DFT results

[ωB97M-V//ωB97X-D3(BJ)] gaseous Hf(OMe)4(PMe3), name: tetramethoxo(trimethylphosphine)hafnium (remark: not checked against measurements): IE_v = 8.60 eV, adiabatic ionisation energy = 7.39 eV